Computed values

Q: What does transition-state theory on rev-vdW-DF2//r2SCAN+rVV10 give for the reaction Hf(MeCp)2Me2 → C14H19Hf* + H* (by C-H scission, on the surface's metal atoms; Hf(MeCp)2Me2 = dimethylbis(methylcyclopentadienyl)hafnium) on clean TiN(100) (1.78 nm² supercell, gas pressure 10 Pa) (remark: this method missed its lab check on sticking probabilities; other bonds change too)?
A: The log10(k_−1/s⁻¹) for the reverse step at 250 °C is 3.8.